Computed values

According to LAK on r2SCAN geometries, an O atom (bonded to 3 In; 3.54 Å from the defect) at interstitial H (charge +1; as a hydroxyl; nearest metals In at 2.5 Å, Zn at 2.5 Å, In at 2.6 Å, In at 2.8 Å and In at 3.0 Å) in amorphous multicomponent oxide with In, Ga and Zn cations in a mole ratio of 4:1:1 (remark: such values missed their lab check; a learned potential made the glass) has a ¹⁷O quadrupole coupling C_Q (eQV_zz/h) of 5.17 MHz.
According to r2SCAN molecular dynamics, one impact of a neutral 25 eV Ar atom on H-passivated Si(100) (2×1), one H per dimer atom, after 3.4 per nm² of H-to-F exchange (incident along the surface normal, on a trajectory passing 1.44 Å from the F atom 1.5 Å above the top and 1.75 Å from the Si atom at the top, substrate at 0 K) (remark: one trajectory, not a mean) has a largest depth attained by Ar along the inward normal from the uppermost host atom (negative above it) of 0.81 Å, a minimum projectile–F separation during the impact of 1.82 Å, a minimum projectile–H separation during the impact of 2.48 Å, a minimum projectile–Si separation during the impact of 1.83 Å, a max. recoil KE of any Si slab atom of 2.32 eV and a max. recoil KE of any H slab atom of 0.24 eV.
According to optB86b-vdW on r2SCAN geometries, Mo-site Na (Na_Mo) in MoC (P-6m2) (chemical potentials bounded by the elemental phases or spontaneous vacancy formation, competing compounds not considered) (remark: not checked against measurements) has a solution energy of Na under Mo-rich conditions, relative to bulk Na of 5.81 eV and a solution energy of Na under C-rich conditions, relative to bulk Na of 5.36 eV.
At the hybrid DFT (HSE06) level, vanadium (V, which isn't a vacancy) on C's site in 4H-SiC (P63mc) (on the 2a site with 4 Si neighbours at a mean 1.89 Å) (remark: this method missed its lab check on levels) shows a zero-phonon line (ZPL) for hole capture at q = 0 of 1.81 eV, a Franck-Condon shift dFC for capture of a hole by a center of charge 0 of 0.31 eV, an average phonon energy ⟨ħω⟩ for hole trapping at a defect of charge 0 of 81 meV, a lower bound to the Huang-Rhys S factor for hole capture at a centre in charge state 0 of 3.8, a classical energy barrier for hole capture by multiphonon emission at charge 0 of 1.84 eV and a vertical emission energy for radiative hole capture by the 0 state of 1.51 eV.
According to r2SCAN+rVV10, Au/m-HfO2(-111) (single adatom, clean surface) has a shortest adatom–O bond length at the global-minimum site of 2.19 Å, an elevation above the unadsorbed surface's outermost atom at the energetically lowest site of 1.06 Å, a Bader charge q in the most favorable site of -0.12 e and an abs(ms) of the adatom from Hirshfeld partitioning, lowest-energy adsorption site of 0.66 Bohr magnetons.
At the hybrid DFT (HSE06) level, the Cl–Ge complex (Cl_O–Ge_Zr) in monoclinic ZrO2 (P2_1/c) (charge 0, spin 1/2, on the O site with 3 Zr at a mean 2.09 Å, about C1 symmetry, nucleus: O with 3 Zr at 2.13 to 2.28 Å and 1 Ge at 2.16 Å, 2.16 Å from the atom with the most spin) (remark: this charge is never the stable one) shows a ¹⁷O principal hyperfine coupling constant (smallest in magnitude) of -88.4 MHz, an oxygen-17 hyperfine interaction tensor eigenvalue with the middle absolute value of -88.7 MHz, a largest-magnitude principal value of the ¹⁷O hyperfine tensor of -134 MHz and a core contribution to the ¹⁷O Fermi contact term of 11.4 MHz.
At the rev-vdW-DF2//r2SCAN+rVV10 level, the reaction Y* + 3 F* + TMEDA(g) → Y vacancy + YF3(TMEDA)(g) (TMEDA = tetramethylethylenediamine) at a top Y atom (originally bonded to 3 O and 3 F) on fluorinated (111) facet of bixbyite Y2O3 carrying 3.1 F per square nanometre (1.94 nm² supercell) (remark: not checked against measurements) shows an overall reaction energy per atom removed of 5.73 eV.
At the rev-vdW-DF2 level, gaseous Al2(C6H14NO)2(Me)4 in the saturated vapor over solid Al2(C6H14NO)2(Me)4 (C6H14NO has SMILES CC(C)N([O-])C(C)C) (P-1 molecular crystal with 1 formula unit in the primitive unit cell) (remark: this method missed its lab check on differences between like compounds; melting and decomposition are ignored; this method overstates metal-organics' vapor pressures, on average over tenfold; a very soft mode may overstate the entropy and pressure; this functional's sublimation energies depend on the pseudopotentials) shows a mole fraction at the temperature giving a vapor pressure of 1 Torr of 0.99.
According to RPBE at r2SCAN's lattice, the Al–B complex (Al_C–B_C) in C (Fd-3m) (charge +1, nearly C3v symmetry, local vibrational mode: the 2nd highest of 2) has a harmonic frequency ω of 1354 cm-1.
At the RPBE//rev-vdW-DF2 level, the reaction Hf(NH3)Cp2Cl2* → Hf(NH3)Cp2Cl* + Cl* on Hf/N-terminated HfN(100) (remark: this method puts whole depositions too far uphill) shows a surface reaction energy ΔE, each adsorbate in its own cell of -0.90 eV.
At the DFT (r2SCAN) level, molybdenum at the coincidence-lattice interface between the (0001) face of Ru and the (001) face of TiN (one solute per 1.01 nm² of interface, lattice-matched at 16:11 surface cells with a 4.3° twist, mismatch strain of 3.1% and -0.2% taken up by TiN) (remark: not checked against measurements; an idealized interface, with no sites tried inside the TiN) shows a ΔE_seg (free surface) for a solute moving from a bulk Ru substitutional site onto the Ru fracture surface, negative if bound of -0.43 eV.
At the r2SCAN ΔSCF level, an In atom (neighbours O at 2.06, 2.08, 2.11, 2.18 and 2.18 Å; nearest metal Zn at 3.24 Å; 2.16 Å from the defect) at an O vacancy (charge +2; the missing O was bonded to 2 In and 2 Ga; nearest metals In at 2.2 Å, Ga at 2.3 Å, Ga at 2.4 Å, In at 2.7 Å and Ga at 3.3 Å) in glassy InGaZnO4 (remark: not checked against measurements; a learned potential made the glass; without the cell's charged background, about 0.2 eV higher per unit of positive charge) shows an EB(In 3d) − ⟨EB(In 3d, defect-free film)⟩ of 0.37 eV.
At the r2SCAN+rVV10 level, the reaction Zr-O + HBr → Zr-Br + H-O of one molecule with one Zr-O bond in Zr2Al2O7 with an amorphous structure (for one 2.11 Å bond chosen as representative, with 7 O around the Zr under attack and 1 Al plus 2 Zr around the leaving O, at 107° and 115° to the bond) (remark: this method missed its lab check on reaction energies; a learned potential made the glass; other bonds change too; the search is unsure in glasses with a metal; the molecule falls apart with no barrier; the attacked bond doesn't fully break) shows a free energy change of the reaction at 25 °C with every gaseous species at 1 bar of 3.48 eV, a free energy change of the reaction at 400 °C with every gaseous species at 1 bar of 4.13 eV and a free energy change of the reaction at 900 °C with every gaseous species at 1 bar of 4.98 eV.
At the r2SCAN+rVV10 with PBEsol's Born charges and ε∞ level, perovskite CaTiO3 with 1 Zn and 2 Ta both substituting for Ti per 8 formula units (lowest-energy configuration found, zero stress, space group P1, pseudocubic axes a ≤ b ≤ c, single-domain response at 0 K and constant strain) (remark: this method missed its lab check; the cell is polar, so this may be a frozen ferroelectric's response; r2SCAN+rVV10 overestimates undoped CaTiO3's permittivity) shows a min. principal dielectric constant (static) of 58.1, a middle principal value of the diagonalised static permittivity tensor of 136 and a largest principal static dielectric constant of 175.
According to ωB97M-V/SMD//B3LYP-D4, the aqueous cleavage of the Si-N bond of Si(CH3)(NH2)2-NHSiH3 (a cluster model of SiCN) by two HF (3 further explicit waters, etchant at 1 mol/L, its parts already together, associative path) (remark: this method missed its lab check) has a ΔE_elec of the reactant complex vs. separated reactants of -77.3 kJ/mol, an electronic energy of the first saddle point (Si–F bond formation) measured from the separated reactants of -67.7 kJ/mol, an electronic energy of the first intermediate (adduct) relative to the separated reactants of -113.7 kJ/mol, an electronic energy of the second transition state (2 hydrogen transfers) with respect to the isolated reactants of -110.8 kJ/mol, an Eel(INT2, adduct) − Eel(separated reactants) of -152.9 kJ/mol and an electronic energy change from the separated reactants to the third transition state, in which a new Si–F bond is formed of -125.2 kJ/mol.
At the r2SCAN + T-matrix and Boltzmann transport level, Ge-site Ir (Ir_Ge) in zinc-blende Ge0.5Si0.5 (ordered supercell, q = 0, 1 unpaired e⁻, 1×10²⁰ defects/cm³, 300 K, RTA solution of the BTE) (remark: this method missed its lab check; leaves out scattering by the defect's spin or reorientation; the real, disordered material conducts heat much less well) shows a phonon frequency at 50% cumulative lattice thermal conductivity of 2.4 THz and a Λph at 50% cumulative κph of 80 nm.